Computed values

[GAM] Ga₅AlAsSb₅ in P3m1, germanium-for-gallium substitution (site 2 of 5), 1 in every 15 substituted: substitution energy = 0.74 eV
[HSE06] Rh2In3 in P-3m1, (0001) surface, 16.4 Å film: density of states within about 0.2 eV of the Fermi level = 0.403 states/eV per atom
[PET-OMat-S (machine-learned potential)] In₂TiZnN in P4/mmm: volume = 18.4 Å³/atom
[SCAN+rVV10] Lu₂NbVO₈ in I-4m2: volume = 13.2 Å³/atom
[r2SCAN] In₃P₂O₈ in I-43d, silicon-for-phosphorus substitution, 1 in every 8 substituted: substitution energy = 0.53 eV
[PBEsol] Sc₂CoGa in Fm-3m, (110) facet, 4.5 Å thick (remark: not the ground state): surface energy = 1.28 J/m2
[MS1] Mg15InCu4Ga4 in C2: density of states within about 0.4 eV of the Fermi level = 0.365 states/eV per atom
[PET-OMat-S (machine-learned potential)] RuCoCu₂ in P4/mmm: shear modulus (Hill average) = 59.97 GPa, Young's modulus (Hill average) = 162.1 GPa, elastic constant C11 = 273.2 GPa, elastic constant C12 = 161.6 GPa, elastic constant C13 = 144.2 GPa, elastic constant C33 = 214.9 GPa
[PBEsol] Ru₃CuNiAl₅ in Pm: volume = 12.9 Å³/atom
[PBEsol] Sc₂HfRu₃ in P-3m1, neutral missing ruthenium atom (next to 3 Hf and 5 Sc), 36 atoms per supercell: density of states within about 0.4 eV of the Fermi level = 0.647 states/eV per atom
[HSE06] barium polonide in Fm-3m, (110) facet, 12.5 Å thick: calculated band gap = 1.73 eV
[HSEsol] Sr₂IrBiO₆ in P-1 (remark: not the ground state; doubtful): volume = 14.0 Å³/atom
[HSEsol] cobaltite (cobalt arsenic sulfide), (010) facet, 16.5 Å thick (remark: doubtful: it includes the strain energy of another functional's geometry): surface energy = 1.63 J/m2
[HSE03] Ti₂VO₆ in P4₂/mnm, neutral missing oxygen atom (site 1 of 2), 36 atoms per supercell (remark: doubtful): calculated widest gap near the Fermi level = 0.676 eV
[r2SCAN] UWC₂ in Pnma, (100) facet, 11.2 Å thick: mean distance to the nearest neighbour = 2.141 Å, distance between the film's outermost nuclei = 10.10 Å, shortest distance between two atoms = 1.965 Å
[rVV10] Ta₂CrS₆ in C2/m, neutral missing tantalum atom, 36 atoms per supercell (remark: doubtful: the average over energy may be far from the value at the Fermi level itself, and can even change the other way): density of states within about 0.4 eV of the Fermi level = 0.223 states/eV per atom, spin polarisation near the Fermi level = 42.20 %